Calculated properties

* Y₂MoN₄ (space group P2₁/c): DFT-r2SCAN heat of formation -1.38 eV per atom
* Pa₃Si (space group Pm-3n): DFT-r2SCAN heat of formation 0.00 eV per atom